First-principles data

tetragonal HfSrO3 (I4/mcm), -0.75% uniaxial strain along [110] by HSE -> average transverse strain 0.132 %
cubic NiCuCoTi (F-43m), on the lattice of TiCoCuAl by r²SCAN (remark: doubtful) -> density of states within about 0.2 eV of the Fermi energy 0.812 states/eV per atom, mean carrier speed at the Fermi energy 3.408 10⁵ m/s, spin polarization around the Fermi energy -8.16 %, elastic constant C11 135.5 GPa, elastic constant C12 145.4 GPa, elastic constant C44 106.4 GPa
Ti7Mn2 (C2/m) by r²SCAN -> atomic volume 15.4 Å³/atom
orthorhombic Pb3MgSe3Te (Pmm2) by r²SCAN -> median photon energy hν for optical transitions 3.002 eV